DFT results

Si(001)/SiO2 interface, model 3, Si dangling bond (backed by three Si, a centre of the Pb family) with Al in place of the Si near the interface, 0.9 Å into the Si from interface 1 by HSE06 (remark: one site in one model; one charge is only metastable; this method missed its lab check) => Fermi energy relative to the Si VBM at which charge states 0 and -1 are equally stable 1.47 eV
near-interface V_O in a HfO2/SiO2/Si(110) heterostructure, 0.1 Å into the amorphous HfO2 from interface 2, the first interface of SiO2 with HfO2, at a site bonded to 2 Hf + 1 Si by r2SCAN (remark: one site in one model; the same calculation in HSE06 missed its lab check) => Fermi energy relative to the Si VBM at which charge states +1 and 0 are equally stable 0.55 eV
P occupying a lattice site of Si with additional H near the interface between a film of Si4O5N2 and its Si(001) substrate, 1.0 Å into the Si from interface 1 by HSE06 (remark: one site in one model; a metastable level; this method missed its lab check) => Fermi energy relative to the Si VBM at which charge states +2 and +1 are equally stable 0.35 eV
interstitial H near the interface of Si3N4 on Si(111), 3.1 Å into the amorphous Si3N4 from interface 2, bonded to 2 Si at charge +1, bonded to 1 Si at charge -1 by r2SCAN (remark: one site in one model; one charge is only metastable; includes a wider rearrangement of the stack; the H stays a proton, with its electrons on the stack's own atoms; not converged with the cell's size; the same calculation in HSE06 missed its lab check) => Fermi energy relative to the Si VBM at which charge states +1 and 0 are equally stable 1.45 eV
H interstitial close to the Si(001)/HfO2 interface, 0.2 Å into the Si from interface 1, the upper (001) face of Si against HfO2, bonded to 1 O at charge +1, bonded to 2 Hf at charge -1 by HSE06 (remark: one site in one model; one charge is only metastable; its rebonding leaves an atom further out short of a bond; its depth differs with its charge; this method missed its lab check) => Fermi energy relative to the Si VBM at which charge states +1 and 0 are equally stable 2.70 eV, distance of the (+1/0) trap level below EC of Si -1.58 eV, Fermi level above the amorphous HfO2 VBM at which charge states +1 and 0 have equal formation energy 4.87 eV, separation between the amorphous HfO2 conduction-band edge and the +1/0 trap level, EC − Et 0.68 eV
H interstitial close to the Si(001)/Si2N2O interface, 4.5 Å into the amorphous Si2N2O from interface 2, bonded to 1 N at charge +1, bonded to 1 N at charge -1 by HSE06 (remark: one site in one model; one charge is only metastable; its rebonding leaves an atom further out short of a bond; the H stays a proton, with its electrons on the stack's own atoms; its depth differs with its charge; this method missed its lab check) => Fermi energy relative to the Si VBM at which charge states +1 and -1 are equally stable 1.69 eV, distance of the (+1/-1) trap level below EC of Si -0.57 eV, Fermi level above the amorphous Si2N2O VBM at which charge states +1 and -1 have equal formation energy 3.32 eV, separation between the amorphous Si2N2O conduction-band edge and the +1/-1 trap level, EC − Et 1.69 eV, Fermi energy relative to the Si VBM at which charge states 0 and -1 are equally stable -0.65 eV, distance of the (0/-1) trap level below EC of Si 1.77 eV